According to r2SCAN+rVV10, Rh (001) deposited on Hf-terminated SrHfO3 (010) has an interface spacing of 1.82 Å.
At the r2SCAN meta-GGA level, a NbSn2 contact to 6H-SiC (0001) shows an energy per unit interface area of 1.61 J/m2.